First-principles data

r²SCAN+rVV10 run on InF3(01-12), ligand transfer F* + TiCl4 → Cl* + TiFCl3, which hands Cl to a top In atom (originally bonded to 6 F), in-plane supercell area: 1.17 nm2 finished: d_Cl-In (new bond, product) = 2.55 Å